low-density non-crystalline InGaZnO4 (mass density 4.75 g/cm³), O atom (bonded to 1 In and 2 Ga; 3.40 Å from the defect) at an O vacancy (charge +2; the missing O was bonded to 2 Ga and 1 Zn; nearest metals Ga at 2.5 Å, Ga at 2.9 Å, Zn at 3.0 Å, Ga at 3.6 Å and In at 3.8 Å) by LAK on r²SCAN geometries (remark: such values missed their lab check; a learned potential made the glass) => quadrupole coupling C_Q of ¹⁷O 3.89 MHz
amorphous In-Zn-O with In:Zn = 1:3, O atom (neighbours Zn at 2.01 Å (which has 3 O), Zn at 2.07 Å (4 O), Zn at 2.15 Å (4 O), In at 2.16 Å (5 O); 1.75 Å from the defect) at an O vacancy holding one H (charge +1; as H on metal; the missing O was bonded to 1 In and 3 Zn; nearest metals Zn at 1.7 Å, In at 2.1 Å, Zn at 2.2 Å, Zn at 2.5 Å and Zn at 3.1 Å) by r²SCAN (remark: such values missed their lab check; a learned potential made the glass) => quadrupole coupling C_Q of ¹⁷O 3.09 MHz, field-gradient asymmetry η 0.65